First-principles data

| compound | space group | system | functional | remark | highest zone-center phonon frequency [cm-1] |
|---|---|---|---|---|---|
| Ag5Bi3Sb4 | Pmm2 | - | PET-MAD-S 1.6 (machine-learned potential) | without LO-TO splitting | 141 |
| Fe5Co6Pt | Pmmm, No. 47 | - | PET-OMat-S (machine-learned potential) | without LO-TO splitting | 300 |
| ordered Al0.5In0.5N | R-3m, No. 166 | - | GGA-PBE | without LO-TO splitting | 589 |
| SnSi7C8 | Pm | +4.5% shear strain between [010] and [001] | GGA-PBE | without LO-TO splitting | 896 |